Simulation summary

## orthorhombic GeTiO<sub>4</sub> in Cmmm, #65, on the lattice of GeSiO4
DFT (r2SCAN) results
m<sub>e</sub>*: 0.76 m₀